Calculations on InAuZrCl$_{6}$ (P3m1) with r²SCAN yield a density ρ of 3.430 g/cm³, an average nearest-neighbor distance ⟨d$_{NN}$⟩ of 2.495 Å, a lattice parameter a of 7.464 Å, a unit cell dimension c of 6.178 Å, an average distance between In and its 12 nearest neighbours of 3.755 Å and an average distance between Au and its 12 nearest neighbours of 3.943 Å.